Simulation summary

According to DFT-LDA, a Va_As⁰ center in AlB₃P₃As [Pm, monoclinic] (cell size N_atoms = 32) (remark: doubtful: the moment doesn't fit the electron count, so bands are partly filled on this k-mesh) has a net spin moment of the cell of 0.848 μB and a largest spin moment on one atom of 0.088 μB.
According to HISS, a (110)-oriented HfTiCu surface [P4/nmm, tetragonal] (d_slab = 6.5 Å) (remark: doubtful: it includes the strain energy of another functional's geometry) has a surface energy of 2.2 J/m².